r²SCAN gives VMoN2 (space group P63/mmc) a mean density of states in a window of roughly ±0.2 eV centred on E_F of 0.274 states/eV per atom.
GGA-PBE predicts that MnNi2Al (space group Fm-3m) (+3% uniaxial strain along [001]) has a mean density of states in a window of roughly ±0.2 eV centred on E_F of 0.688 states/eV per atom, a Fermi velocity averaged over the Fermi surface of 4.093 10⁵ m/s, a spin polarisation in the vicinity of the Fermi level of -35.17 % and a largest atomic spin magnetic moment of 3.182 μ_B.
r²SCAN predicts that Ti2RhCu (space group P4/mmm) has a mean density of states in a window of roughly ±0.2 eV centred on E_F of 1.044 states/eV per atom and a Fermi velocity averaged over the Fermi surface of 2.206 10⁵ m/s.
GGA-PBE gives MnFePdNi5 (space group P4/mmm) (+1.6% biaxial strain in the (100) plane) a mean density of states in a window of roughly ±0.2 eV centred on E_F of 0.671 states/eV per atom, a spin polarisation in the vicinity of the Fermi level of -40.40 % and a largest atomic spin magnetic moment of 3.471 μ_B.
rVV10 predicts that ScB3N4 (space group Imm2) has a mean density of states in a window of roughly ±0.2 eV centred on E_F of 0.116 states/eV per atom.
WC gives TiMoN2 (space group P4/mmm) (on the lattice of TiNbN2) a mean density of states in a window of roughly ±0.2 eV centred on E_F of 0.621 states/eV per atom.
TPSS predicts that VN (space group P63mc) (remark: doubtful) has a mean density of states in a window of roughly ±0.2 eV centred on E_F of 0.476 states/eV per atom and a Fermi velocity averaged over the Fermi surface of 2.262 10⁵ m/s.
GGA-PBEsol gives Ta2TiVC4 (space group C2/m) (-1.2% axial strain in the [010] direction) a mean density of states in a window of roughly ±0.2 eV centred on E_F of 0.406 states/eV per atom, a strain energy of 2.490 meV per atom and a uniaxial stress σ (positive in tension) of -6.215 GPa.
GGA-PBE gives ZnCo2Ge (space group Fm-3m) a mean density of states in a window of roughly ±0.2 eV centred on E_F of 0.682 states/eV per atom, a Fermi velocity averaged over the Fermi surface of 2.506 10⁵ m/s, a spin polarisation in the vicinity of the Fermi level of 18.61 % and a largest atomic spin magnetic moment of 0.079 μ_B.
PBE+D3(BJ) gives InCuH2O2 (space group P-4m2) (remark: doubtful) a mean density of states in a window of roughly ±0.2 eV centred on E_F of 0.098 states/eV per atom.
LDA predicts that PtAgPb (space group Imma) has a mean density of states in a window of roughly ±0.2 eV centred on E_F of 0.646 states/eV per atom.
r²SCAN gives TiMoRu2 (space group P4/mmm) a mean density of states in a window of roughly ±0.2 eV centred on E_F of 0.700 states/eV per atom and a Fermi velocity averaged over the Fermi surface of 4.589 10⁵ m/s.